Computed values

free-standing monolayer 1H-MoS<sub>2</sub> with three empty S columns encircling one ring and one adsorbed Ru atom
functional: RPBE on r2SCAN+rVV10 geometries
remark: not checked against measurements; assumes that the spin changes freely; leaving the opening costs more
barrier to cross the sheet from its most stable binding site: 1.36 eV

one Re atom on free-standing pristine monolayer 1T-ZrS2
functional: RPBE on r2SCAN+rVV10 geometries
remark: not checked against measurements
barrier to cross the sheet from its most stable binding site: 1.61 eV

single W atom on freestanding pristine monolayer 1T-PtS<sub>2</sub>
functional: HSE06+rVV10 on r2SCAN+rVV10 geometries
remark: not checked against measurements; assumes that the spin changes freely; at its deepest site the atom has taken the place of one Pt, which it pushed off
barrier to cross the sheet from its most stable binding site: 2.05 eV

one Zr atom on a substrate-free GaS single layer with an isolated S vacancy in the uppermost S plane
functional: RPBE on r2SCAN+rVV10 geometries
remark: not checked against measurements; may not be converged; leaving the opening costs more; a lower state that displaces an atom of the sheet isn't counted
barrier to cross the sheet from its most stable binding site: 1.19 eV

one Sc atom on free-standing monolayer h-BN with a Stone-Wales defect
functional: HSE06+rVV10 on r2SCAN+rVV10 geometries
remark: not checked against measurements; the highest hop lies on one face, not in the crossing
barrier to cross the sheet from its most stable binding site: 3.82 eV

one V atom on free-standing monolayer 1T-PtS2 with two S vacancies, one in each face and as close as they can be
functional: HSE06+rVV10 on r2SCAN+rVV10 geometries
remark: not checked against measurements; may not be converged; the empty opening is metastable; a lower state that displaces an atom of the sheet isn't counted
barrier to cross the sheet from its most stable binding site: 0.64 eV

one Nb atom on free-standing monolayer 1H-WSe2 with O in place of one Se of the upper face
functional: RPBE on r2SCAN+rVV10 geometries
remark: not checked against measurements; the highest hop lies on one face, not in the crossing; assumes that the spin changes freely; at its deepest site the atom has taken the place of one W, which it pushed off; a lower state that displaces an atom of the sheet isn't counted
barrier to cross the sheet from its most stable binding site: 1.57 eV